| compound | space group | functional | result |
|---|---|---|---|
| CuPt$_{2}$F$_{12}$ (copper platinum fluoride) | P$\bar{1}$ | r²SCAN+rVV10 | elastic constant C$_{11}$ 63.0 GPa; elastic constant C$_{12}$ 24.3 GPa; elastic constant C$_{13}$ 20.2 GPa; elastic constant C$_{22}$ 80.8 GPa; elastic constant C$_{23}$ 27.2 GPa; elastic constant C$_{33}$ 56.9 GPa |
| Pd4AuSe8 | F-43m | r²SCAN | elastic constant C$_{11}$ 69.4 GPa; elastic constant C$_{12}$ 53.6 GPa; elastic constant C$_{44}$ 24.4 GPa |
| Sr-Ag compound Sr$_{5}$Ag$_{2}$ | C2/c | r²SCAN | elastic constant C$_{11}$ 24.7 GPa; elastic constant C$_{12}$ 11.1 GPa; elastic constant C$_{13}$ 13.8 GPa; elastic constant C$_{22}$ 28.1 GPa; elastic constant C$_{23}$ 15.1 GPa; elastic constant C$_{33}$ 33.1 GPa |
| Ba2B2O5 | P21/c | r²SCAN | elastic constant C$_{44}$ 16.0 GPa; elastic constant C$_{55}$ 25.0 GPa; elastic constant C$_{66}$ 27.0 GPa; elastic constant C$_{15}$ -7.4 GPa; elastic constant C$_{25}$ -6.4 GPa; elastic constant C$_{35}$ -19.5 GPa |